Formula	Symmetry	Case	Theory	Result	observed
magnesium hafnate	#148	-	r2SCAN	shear modulus μ 82 GPa; Young modulus 211 GPa	-
Pt6Pd2Hf	#162	-	r2SCAN	net spin moment 0.00 μB per atom	-
AuCu4Ca5N5	#84	-	r2SCAN	shear modulus μ 51 GPa; Young modulus 132 GPa	-
MgZnBe2Te4	C2221	-	r2SCAN+rVV10	volumetric mass density 4.67 g/cc; decomposition energy ΔEd (compound minus competing phases) 90 meV/atom; cohesive energy per atom 3.19 eV/atom	-
GeSi	#166	-	r2SCAN	volumetric mass density 3.91 g/cc; decomposition energy ΔEd (compound minus competing phases) 13 meV/atom; cohesive energy per atom 4.26 eV/atom	-
Be3Cu2Rh	#164	-	r2SCAN	shear modulus μ 62 GPa; Young modulus 166 GPa	-
GaZn3OF7	#44	-	HSE06	theoretical direct gap Eg^dir 4.54 eV; theoretical E_gap with SO coupling 4.54 eV; volumetric mass density 4.97 g/cc; decomposition energy ΔEd (compound minus competing phases) 41 meV/atom	-
chalcopyrite BeCN2	-	-	r2SCAN+rVV10	volumetric mass density 3.35 g/cc; decomposition energy ΔEd (compound minus competing phases) 112 meV/atom; cohesive energy per atom 5.83 eV/atom	-
Sc8La8SbAsSe20Br2	#1	(100) surface	r2SCAN	E_surf 0.60 J/m²	-
HfCu2Rb2Te4	#132	-	r2SCAN	volumetric mass density 5.67 g/cc; decomposition energy ΔEd (compound minus competing phases) -12 meV/atom; cohesive energy per atom 3.61 eV/atom	-
Sn2Cs2O3	#199	-	r2SCAN+rVV10	volumetric mass density 5.18 g/cc; decomposition energy ΔEd (compound minus competing phases) -47 meV/atom; cohesive energy per atom 4.06 eV/atom	Sn2Cs2O3 (orthorhombic, Pnma): density = 4.84 g/cm³
InPtLa	#189	neutral indium vacancy (V_In), indium-rich environment	r2SCAN	defect formation enthalpy ΔHf 1.80 eV	-